Simulation summary

[r²SCAN+rVV10] rocksalt lithium iodide: density = 4.19 g/cm³, energy above competing phases = -938 meV/atom, cohesive energy = 2.90 eV/atom; vs lab value: density = 4.061 g/cm³ (single crystal, 298 K), cohesive energy = 536.62 kJ/mol, or 2.7808 eV per atom (298 K)
[HSE06] cubic Na6HSe2Cl (space group Fm-3m, no. 225): theoretical band gap = 3.67 eV
[r²SCAN with independent particles and r²SCAN's gap, at long wavelengths] cubic Ca4N2S (space group Fd-3m, no. 227), gap: own, wavelength: 589, thickness: 500: long-wave refractive index by independent particles = 2.19, long-wave birefringence by independent particles = 0.000
[r²SCAN+rVV10] CdInGaTe4 (space group I-4): lowest optical vibration at Γ = 48 cm⁻¹, highest vibration at Γ, with the longitudinal shift = 222 cm⁻¹
[r2SCAN] monoclinic Na2InReO6 (space group P2_1/c, no. 14): volume = 11.8 Å³/atom
[r2SCAN] monoclinic Cu2AlRhO4 (space group P2/m, no. 10), temperature: 300: lattice thermal conductivity in its best direction at 300 K by the Boltzmann equation in r2SCAN = 56.11 W/(m K), mean lattice thermal conductivity with one isotope of each element at 300 K by the Boltzmann equation in r2SCAN = 44.70 W/(m K), share of the heat-carrying phonons' scattering that is by four-phonon collisions at 300 K by the Boltzmann equation in r2SCAN = 14 %, free path beyond which half of the heat is carried at 300 K by the Boltzmann equation in r2SCAN = 97.1 nm, lattice thermal conductivity along a at 300 K by the Boltzmann equation in r2SCAN = 32.01 W/(m K), lattice thermal conductivity along b at 300 K by the Boltzmann equation in r2SCAN = 43.76 W/(m K)
[r²SCAN+D4, averaged at 300 K] Sb3AsO2S4 (space group P1): mean hole mass = 1.04 mₑ
[r²SCAN, averaged at 300 K] trigonal ThZrN2S (space group P3m1, no. 156): mean hole mass = 0.78 mₑ